Simulation summary

| compound | space group | method | result |
|---|---|---|---|
| Sc6InAs2Te3 | C2/m | r²SCAN | electronic density of states N(E_F) with SO coupling 0.40 per eV per atom |
| Al3Au3La | Pmmn, No. 59 | r²SCAN | electronic density of states N(E_F) with SO coupling 0.41 per eV per atom |
| SrBa2Sb2 | P4/mbm, No. 127 | r2SCAN+rVV10 | electronic density of states N(E_F) with SO coupling 0.08 per eV per atom |
| KV3Sb5 | P6/mmm | r2SCAN+rVV10 | electronic density of states N(E_F) with SO coupling 0.36 per eV per atom |
| InAu7Ge2 | I4/mmm, No. 139 | r²SCAN | electronic density of states N(E_F) with SO coupling 0.36 per eV per atom |
| BiSn3Mg6 | Cmc21, No. 36 | r²SCAN | electronic density of states N(E_F) with SO coupling 0.29 per eV per atom |
| HgSe | P63/m, No. 176 | r2SCAN+rVV10 | electronic density of states N(E_F) with SO coupling 0.008 per eV per atom |
| PtCa4N | C2/c, No. 15 | r²SCAN | electronic density of states N(E_F) with SO coupling 0.40 per eV per atom; cohesive energy per atom with spin-orbit coupling (SOC) 3.79 eV atom⁻¹ |